Simulation summary

* rutile magnesium fluoride (P42/mnm), (001) surface plane, 6.0 Å film: PW91 (remark: doubtful: it includes the strain energy of another functional's geometry) specific surface energy 0.87 J/m²
* GaSe (P63/mmc): PW91 computed band gap 0.00 eV; vs expt.: GaSe (2H): band gap = 2.1 eV (indirect)